DFT results

Formula & Symmetry & System & Functional & Remark & Result \\
\hline
baddeleyite-type HfO$_2$ & - & H–W defect pair ($\mathrm{H_{i}}$–$\mathrm{W_{Hf}}$), charge +1, spin 1, about C1 symmetry, nucleus: Hf with 7 O at 2.04 to 2.25 Å, 3.36 Å from the atom with the most spin, the higher in isotropic coupling's size of 2 such & PBEsol on HSE06 geometries & - & Voronoi spin population of the atom 0.010 electrons \\
4H-SiC & P63mc & B on Si's site next to F on C's site, 4H polytype, charge +1, spin 1/2, on the hexagonal site of Si and the quasi-cubic site of C, about C1 symmetry, nucleus: Si with 3 C at 1.84 to 1.85 Å, with the most spin & DFT-HSE06 & this charge is never the stable one & Voronoi spin population of the atom 0.411 electrons; PAW-sphere s spin population of the atom 0.032 electrons; N$_p$↑ − N$_p$↓ in the atom's PAW sphere 0.177 electrons \\
HfZrO4 & Pc & W on Hf's site next to a vacancy of O, polar orthorhombic phase, Hf and Zr in alternate (001) planes, charge +3, spin 1/2, on the O site with 2 Hf and 2 Zr at a mean 2.19 Å, about C1 symmetry, nucleus: O with 1 W at 1.98 Å and 2 Zr at 2.08 to 2.21 Å, 1.98 Å from the atom with the most spin & r2SCAN on HSE06 geometries & - & Voronoi spin population of the atom 0.061 electrons \\